Task: estimate the r2SCAN meta-GGA result for AuCu2Zn [P4/mmm].
Answer: density of states within about 0.2 eV of the Fermi level 0.288 states/eV per atom and mean Fermi velocity 10.55 10⁵ m/s

Task: estimate the WC result for AlCo2Sc2 [Immm].
Answer: computed band gap 0.0 eV

Q: What does GGA-PBEsol give for Nb2VZn [P4/mmm] (remark: without LO-TO splitting)?
A: The highest zone-center phonon frequency is 268 cm-1.

Task: estimate the r2SCAN meta-GGA result for wolframite WNiO4 ((100)-plane biaxial strain: +1.5%) (remark: not the ground state).
Answer: lowest optical phonon at the zone centre (negative if imaginary) 91.23 cm⁻¹

Q: What does PBEsol+D3(BJ) give for Mg3HgS3Se [R3m]?
A: The volume is 23 Å³/atom.

Experimentally, BeS (cubic, F-43m) at ambient pressure has a density of 2.36 g/cm³ (298 K).
Q: What does r2SCAN meta-GGA give for wurtzite BeS [P63mc] (at 4.5 GPa)?
A: The lattice constant a is 3.387 Å, the lattice constant c is 5.589 Å, the density is 2.457 g/cm³, the mean distance to the nearest neighbour is 2.079 Å, the shortest distance from S to its first shell of neighbours is 2.079 Å and the longest distance from S to its first shell of neighbours is 2.088 Å.

Q: What does MACE-MPA-0 (machine-learned potential) give for In2CdNi9 [P-3m1] (remark: without LO-TO splitting)?
A: The highest zone-center phonon frequency is 237 cm-1.

Task: estimate the r2SCAN meta-GGA result for BaCu2O3 [Cmmm].
Answer: density of states within about 0.4 eV of the Fermi level 0.296 states/eV per atom

Task: estimate the GGA-PBEsol result for Ti2ZrC [Cmmm].
Answer: bulk modulus 131 GPa

Q: What does r2SCAN meta-GGA give for Pb2Ge3 [C2/m]?
A: The lowest optical phonon at the zone centre (negative if imaginary) is 31.00 cm⁻¹.

Task: estimate the HSE06 hybrid DFT result for LaPbS2F [P4/nmm].
Answer: computed smallest direct gap 1.343 eV

Task: estimate the rVV10 result for Sn2Hf3SSe9 [P3m1].
Answer: elastic constant C13 12.55 GPa, elastic constant C33 38.82 GPa, elastic constant C44 8.44 GPa and Poisson's ratio (Hill average) 0.260